Simulation summary

a mean-field microkinetic model on RPBE//rev-vdW-DF2 (worse than guessing on published processes) gives thermal ALD of Al3Ti on Al-terminated Al3Ti(110) from Ti(C6H6)2, then Al(N(CH3)2)3, then H2 (doses: 10 Pa for 2 s then 100 Pa for 10 s then 100 Pa for 10 s, with 5 s purges) (remark: this model missed its lab check; the model has no sink for the precursor's carbon, so any that stays limits growth; saturation is unsure, as dense layers rebuild the surface; no growth of Al3Ti; that may be false, as this functional puts deposition too far uphill) a net areal density of Al atoms added per cycle at 200 °C of 0.00 atoms/nm², a net areal density of Ti atoms added per cycle at 200 °C of 0.00 atoms/nm², a net areal density of Al atoms added per cycle at 300 °C of 0.00 atoms/nm² and a net areal density of Ti atoms added per cycle at 300 °C of 0.00 atoms/nm².
a mean-field microkinetic model on rev-vdW-DF2 (worse than guessing on published processes) predicts that thermal ABC-type ALD of Al3Ta (A = Ta(CH3)3Cl2, B = AlCl3, C = H2) on Al-terminated Al3Ta(110) (doses: 10 Pa for 2 s then 100 Pa for 10 s then 100 Pa for 10 s, with 5 s purges) (remark: this model missed its lab check; growth from the precursor alone may be false; the model has no sink for the precursor's carbon, so any that stays limits growth; saturation is unsure, as dense layers rebuild the surface; no growth of Al3Ta, with solid TaC favoured; that may be false, as this functional puts deposition too far uphill; not yet steady) has a net areal density of Al atoms added per cycle at 200 °C of 0.00 atoms/nm² and a net areal density of Ta atoms added per cycle at 200 °C of 0.00 atoms/nm².
a mean-field microkinetic model on rev-vdW-DF2 (worse than guessing on published processes) gives thermal ALD of TiAl on Al-terminated γ-TiAl(110) from Ti(CH3CH(CH3)O)4, then Al(N(CH3)2)3, then H2 (doses: 10 Pa for 2 s then 100 Pa for 10 s then 100 Pa for 10 s, with 5 s purges) (remark: this model missed its lab check; the model has no sink for the precursor's carbon, so any that stays limits growth; saturation is unsure, as dense layers rebuild the surface; no growth of TiAl, with solid TiC favoured; that may be false, as this functional puts deposition too far uphill; not yet steady) a net areal density of Al atoms added per cycle at 200 °C of -0.0076 atoms/nm², a net areal density of Ti atoms added per cycle at 200 °C of 0.00 atoms/nm², a net areal density of Al atoms added per cycle at 300 °C of 0.00 atoms/nm², a net areal density of Ti atoms added per cycle at 300 °C of 0.00 atoms/nm², a net areal density of Al atoms added per cycle at 400 °C of -0.014 atoms/nm² and a net areal density of Ti atoms added per cycle at 400 °C of -0.0088 atoms/nm².
a mean-field microkinetic model on r²SCAN+rVV10//rev-vdW-DF2 (worse than guessing on published processes) gives thermal ALD of RuAl on Al-terminated RuAl(100) from RuF5, then AlH(CH3)2 (doses: 10 Pa for 2 s then 100 Pa for 10 s, with 5 s purges) (remark: this model missed its lab check; saturation is unsure, as dense layers rebuild the surface; growth, off the film's composition, with solid C favoured; the co-reactant alone keeps depositing its own metal) a net areal density of Al atoms added per cycle at 300 °C of 0.92 atoms/nm² and a net areal density of Ru atoms added per cycle at 300 °C of 1.3 atoms/nm².
a mean-field microkinetic model on RPBE//rev-vdW-DF2 (worse than guessing on published processes) predicts that thermally activated ALD of CoAl by successive exposure of the mixed aluminum/cobalt-terminated CoAl(110) surface to Co2(CO)8, Al(N(CH3)2)3 and H2 (doses: 10 Pa for 2 s then 100 Pa for 10 s then 100 Pa for 10 s, with 5 s purges) (remark: this model missed its lab check; growth from the precursor alone may be false; the model has no sink for the precursor's carbon, so any that stays limits growth; unlimited, CVD-like growth from an endless supply of gas, off the film's composition, with solid C favoured) has a net areal density of Al atoms added per cycle at 400 °C of 0.28 atoms/nm² and a net areal density of Co atoms added per cycle at 400 °C of 160000 atoms/nm².
a mean-field microkinetic model on optB88-vdW//rev-vdW-DF2 (worse than guessing on published processes) predicts that thermal ALD of CuAl2 on Al-terminated θ-CuAl2(001) from [CuI]3, then Al(CH3)2Cl, then H2 (doses: 10 Pa for 2 s then 100 Pa for 10 s then 100 Pa for 10 s, with 5 s purges) (remark: this model missed its lab check; growth from the precursor alone may be false; saturation is unsure, as dense layers rebuild the surface; unlimited, CVD-like growth from an endless supply of gas, off the film's composition, with solid C favoured) has a net areal density of Al atoms added per cycle at 300 °C of 2.7 atoms/nm² and a net areal density of Cu atoms added per cycle at 300 °C of 12 atoms/nm².
a mean-field microkinetic model on RPBE//rev-vdW-DF2 (worse than guessing on published processes) gives thermal ALD of RhAl on Al/Rh-terminated RhAl(110) from [RhCl(CO)2]2, then AlH3(N(CH3)3) (doses: 10 Pa for 2 s then 100 Pa for 10 s, with 5 s purges) (remark: this model missed its lab check; growth from the precursor alone may be false; the model has no sink for the precursor's carbon, so any that stays limits growth; unlimited, CVD-like growth from an endless supply of gas, off the film's composition, with solid C favoured; the co-reactant alone keeps depositing its own metal) a net areal density of Al atoms added per cycle at 400 °C of 1.1e+07 atoms/nm² and a net areal density of Rh atoms added per cycle at 400 °C of 120 atoms/nm².